First-principles data

At the HSE06//r²SCAN+rVV10 level, the reaction HF(g) → HF(surface, split or whole) on fluorinated anatase TiO2(101), with 5.2 terminal F and 5.2 bridging F per nm², after adsorbing 0.9 HF per nm² (surface area of 1.16 nm² per cell) (remark: not checked against measurements) shows a mean reaction energy between zero coverage and this coverage of -0.06 eV.

At the HISS level, Tc on In's site in zinc-blende InP [F-43m] (net spin 2 μB at charge +2 and 1 μB at charge +1) shows a mass-weighted lattice relaxation ΔQ between the +2 and +1 charge states of 1.53 amu^½ Å and a largest single-atom relaxation between charge states +2 and +1 of 0.04 Å.

According to ωB97M-V//ωB97X-D3(BJ), the product complex of the gas-phase ligand exchange SiBr3CH3 + Al(CH3)3 → SiBr2(CH3)2 + Al(CH3)2Br (singlet) (remark: not checked against measurements) has an enthalpy minus the summed enthalpies of the isolated reactants, all at 298 K of -139.2 kJ/mol.

According to HSE06//r²SCAN+rVV10, α-quartz SiO2(10-10) with 7.6 vicinal silanols per nm², after replacing 2.3 OH per nm² by F (surface area of 1.31 nm² per cell) has a vacuum-level shift ΔE_vac from the unmodified surface, with the slab-interior potential as reference of -0.04 eV.

According to HSE06 on r²SCAN geometries, an interstitial Ca atom in borosilicate glass with a B:Si ratio of 4:15 (averaged over cells with only the lowest-energy site of each counted) (remark: not checked against measurements; the glass is a bond-switching model) has a transition level (2+/0) above Ev of 4.45 eV.

According to binary-encounter-Bethe (BEB) theory on G0W0 levels//ωB97X-D3(BJ), gaseous Rh(PH3) (name: (phosphine)rhodium) (remark: not checked against measurements) has a σ_max (total electron-impact ionization) of 13.9 Å² and an electron energy at the ionization cross section maximum of 64 eV.

According to rev-vdW-DF2, Co(acac)3 adsorbed on Co/Si-terminated CoSi(100) precovered with 2.6 CH3 per nm² (1.56 nm² cell, acac: acetylacetonate) (remark: this method missed its lab check on clean surfaces) has a surface binding energy of the adsorbate, Eb (negative if bound) of -1.84 eV and a change in E_ads with respect to the pristine surface (positive = less strongly bound) of 0.32 eV.

According to HSE06 on r²SCAN geometries, an H atom (of a hydroxyl; nearest O at 0.986 and 2.78 Å; its O has Zn at 2.03 Å (which has 4 O), In at 2.28 Å (5 O), In at 2.28 Å (5 O)) at an O vacancy holding two H (charge 0; as one H on metal and a hydroxyl; the missing O was bonded to 2 In and 1 Ga; nearest metals Ga at 1.9 Å, In at 2.3 Å, In at 2.5 Å, Zn at 3.2 Å and Zn at 3.8 Å) in amorphous multicomponent oxide with In, Ga and Zn cations in a mole ratio of 5:1:6 (remark: such values missed their lab check, which had only other elements; a learned potential made the glass; it may ionize in a larger cell) has a ²H QCC (C_Q) of 0.244 MHz and a ηQ of 0.02.

According to optB88-vdW//rev-vdW-DF2, the elementary step SiH₄* → SiH₃* + H* on the Si termination of tetragonal MoSi₂(112) at 16.9 nm⁻² F precoverage (in-plane cell area 1.24 nm²) (remark: the same calculation in rev-vdW-DF2 missed its lab check on clean surfaces' barriers; the surface itself rearranges; the layer has a lower arrangement that the search missed; the layer rearranges into a higher form than its reference, and a lower one may exist; may include a further rebuilding of the surface) has an activation barrier relative to the adsorbed reactant of 1.73 eV.

According to harmonic transition-state theory on RPBE//rev-vdW-DF2, the dissociation of adsorbed Al(CH₃)₂Cl into adsorbed Al(CH₃)₂ and Cl on Al/Ir-terminated IrAl(110) at a preadsorbed Ir coverage of 15.6 nm⁻² (in-plane cell area 1.02 nm²) (remark: the barrier may be far too high, as the path may not begin at the reactant's lowest pose; may be too fast, as any rise to the separated fragments isn't counted) has a log10 γ at 300 °C, γ = reaction probability per gas-surface collision of 0.0.

At the r²SCAN+rVV10 on rescaled PBEsol geometries level, the solute Ru on the (110) surface of W [Im-3m] (unreconstructed, with the step along [1-11], on the vicinal (5 4 -1) surface with terraces 11.6 Å wide, one Ru per 8.2 Å of step, with Ru attached to the step as an adatom) shows a magnetic moment on the Ru atom of 0.0 Bohr magnetons.

At the ωB97M-V/SMD//B3LYP-D4 with no outer waters level, the neutral complex [La(C₄H₃O₆)(H₂O)₆] in water (tricapped trigonal prismatic, singlet, ligand bound by 1 alcohol O, 1 alcohol OH and 1 carboxyl O, protonated at coordinated alcohol O; ligand, in any protonation state: L-tartrate) shows an E_HOMO of -8.823 eV, a lowest virtual orbital energy εL (possibly a diffuse state) of 0.362 eV, an implicit-solvent free energy of solvation of -541.2 kJ/mol and a total dipole μ_tot of 41.77 D.

At the DFT-r2SCAN level, an In atom (bonded to 5 O; 2.97 Å from the defect) at interstitial H (charge -1; as H on metal; nearest metals Zn at 1.6 Å, In at 1.9 Å, In at 3.0 Å, In at 3.4 Å and In at 3.5 Å) in amorphous multicomponent oxide with In, Ga and Zn cations in a mole ratio of 3:1:1 (remark: not checked against measurements; a learned potential made the glass; usually not the lowest form at this charge; without the cell's charged background, about 0.2 eV higher per unit of positive charge; with the core hole its sign may differ) shows an initial-state In 1s core-level binding energy shift relative to the In average in the defect-free film of -0.01 eV and an initial-state ΔBE(In 1s) vs. the same atom without the defect of 0.07 eV.

At the DFT-HSE06 level, a zinc-for-magnesium substitution in cubic MgO [Fm-3m, no. 225] (charge +1, spin 1/2, about D2h symmetry, nucleus: O with 1 Zn at 2.07 Å and 5 Mg at 2.11 to 2.16 Å, 2.9 Å from the atom with the most spin, mean of 2 alike) shows a ¹⁷O hyperfine coupling (Axx + Ayy + Azz)/3 of -13.7 MHz, an A_dip(¹⁷O) (A∥ = A_iso + 2A_dip) of -21.8 MHz, an oxygen-17 quadrupole coupling constant (QCC) of -4.15 MHz, a quadrupolar asymmetry parameter ηQ of 0.02, a spin density integrated over the atom's Voronoi cell of 0.131 electrons and a site-projected net spin of s character (PAW sphere) of 0.003 electrons.

According to r²SCAN+rVV10, the reaction OMe* → O* + CH3* (ligand's decomposition on a metal; following MeOH → OMe* + H) on clean Pt(111) (A = 1.07 nm² per surface cell) (remark: not checked against measurements; its electronic state is in doubt) has an activation energy Ea of 1.48 eV and a reverse reaction barrier of 1.57 eV.

At the r²SCAN+rVV10 level, the reaction Al(acac)2* + F* + Hacac(g) → Al(acac)3* + HF(g) at a top Al atom (originally bonded to 6 F) on 6-coordinate surface site on α-AlF₃(01-12) (surface area of 1.92 nm² per cell) (remark: not checked against measurements; a state may be metastable; crowded by its periodic images) shows a reaction energy of the ligand uptake step of 0.87 eV.

At the ωB97X-D3(BJ) level, the gas-phase oxidative addition CoH(PF3)3 + SiH2Cl2 → CoH(SiH2Cl)Cl(PF3)3 (remark: an atom bridges the metal and another atom in the product) shows a silicon–chlorine distance across the broken bond in the product of 2.72 Å, a Mayer's bond order for the ruptured silicon-chlorine bond in the reaction product of 0.20, a r_Co–Si (new bond, product geometry) of 2.27 Å, a product Mayer bond order for the newly created Co–Si bond of 0.67, a r_Co–Cl (new bond, product geometry) of 2.24 Å and a product Mayer bond order for the newly created Co–Cl bond of 0.79.

According to DFT-HSE06, a silver-for-cadmium substitution in cubic CdTe (net magnetization 1 μB (q = 0), 0 μB (q = -1)) (remark: from an extrapolated curve; such barriers missed their lab check, and real ones can be far lower) has a classical electron capture barrier at charge 0 from the configuration coordinate diagram of 2.30 eV and a ΔEb for hole capture, q = -1 (classical, from potential energy curves along the configuration coordinate) of 0.04 eV.

According to CCSD(T)//ωB97X-D3(BJ), the gas-phase dissociative electron attachment e⁻ + LaCl2(NEt2) → LaCl2 + NEt2⁻ (remark: not checked against measurements) has a thermochemical threshold at 0 K of 3.11 eV.

At the r²SCAN+rVV10 level, polar o-Hf₀.₅Zr₀.₅O₂ with 3.12% of the cations replaced by Ba and 1.56% of the O sites left vacant as compensation (Zr₁₆Hf₁₅BaO₆₃ SQS supercell, one configuration, matched to the polar phase's (001) plane at +2% biaxial strain, own lowest-energy orientation) shows an effective coordination number around Ba of 6.9, an average bond length of Ba of 2.609 Å, an effective coordination number around Hf of 6.5, an average bond length of Hf of 2.134 Å, an effective coordination number around Zr of 6.5 and an average bond length of Zr of 2.149 Å.

At the r²SCAN-D4/SMD//B3LYP-D4 level, the aqueous cleavage of the Si-O bond of Si-OH at a corner of the cage Si4O6, whose other corners bear H (a cluster model of SiO2) by HF (3 additional explicit water molecules, 1 M etchant, associative mechanism) (remark: this method missed its lab check) shows a ΔG of the product complex vs. separated reactants (25 °C) of 28.1 kJ/mol.

At the RPBE//rev-vdW-DF2 level, Ru(CO)₂ on N-precovered Ru(0001) (3.9 N/nm²) (in-plane cell area 1.02 nm²) (remark: the same calculation in rev-vdW-DF2 missed its lab check on clean surfaces; a ligand is bound by another atom than usual; the search may have missed a lower arrangement of the layer) shows a change in E_ads with respect to the pristine surface (positive = less strongly bound) of 0.01 eV.

According to CCSD(T)//ωB97X-D3(BJ), the gas-phase proton-transfer reaction SiCl(CH₃)₃ + CH₃SH → Si(CH₃)₃(SCH₃) + HCl has a reaction enthalpy ΔHr (298 K) of 46.6 kJ/mol.

At the r²SCAN ΔSCF on r²SCAN+rVV10 geometries level, a surface O atom (bonded to 2 Zn, and to Mo of the adsorbate; 0.1 Å above the adsorbate-free surface's top heavy atom; one of 2 alike) beside reacted MoO2Cl2 (split into ClMoO2 (on O and Zn) and Cl (on Zn)) on bare (10-10) facet of hexagonal wurtzite ZnO (coverage = 0.75/nm2) (remark: its lab check passed, but had no case like this; other products may be lower) shows an O 1s binding energy (referenced to the vacuum level of the adsorbate-free surface, calibrated to one measured line) of 535.39 eV, an EB(O 1s) − EB(substrate O 1s) of -0.08 eV, an initial-state contribution to the substrate-referenced oxygen 1s binding-energy shift of -0.05 eV and an O 1s XPS shift due to final-state effects, measured from the substrate's own peak of -0.03 eV.